r2SCAN+rVV10 run on Cs3Sc2NpSe6 (space group C2/m) finished: Sc–Se nearest-neighbor distance = 2.76 Å, Np–Se nearest-neighbor distance = 2.92 Å, Cs–Se nearest-neighbor distance = 3.47 Å
r2SCAN+U+rVV10 run on RbCrSbCl₆ (space group C2) finished: E_form = -1.4 eV per atom
r2SCAN+rVV10 run on C12H8N6O2S (space group C2/c) finished: m*h,b = 5.4 m₀, mh* (15° from c) = 5.7 m₀, effective mass of holes at 15° to the bc-plane normal = 13 m₀
r2SCAN run on EuSc(BO₃)₂ (space group R-3) finished: E_form = -3.1 eV per atom